Computed values

With PBEsol on r²SCAN geometries, we obtain for Na substituting for Hf in amorphous Hf41Si11N48 (mean over sites) (remark: not checked against measurements; a learned potential made the glass; sites were chosen for an easy hop of the host's atom) an Eb(solute–V_Hf), neighbouring pair, positive for attraction of -0.26 eV.